Simulation summary

compound	functional	remark	nearest-neighbor Mo distance at the lowest-energy site [Å]	vertical distance above the outermost atom of the clean surface, at the minimum-energy site [Å]	q_Bader at the most stable adsorption site [e]	abs(ms) of the adatom from Hirshfeld partitioning, lowest-energy adsorption site [Bohr magnetons]
a single Ru adatom on Mo(110) with Zr in a quarter of its top layer	r²SCAN+rVV10	the added element's arrangement is assumed	2.41	1.47	-0.79	0.00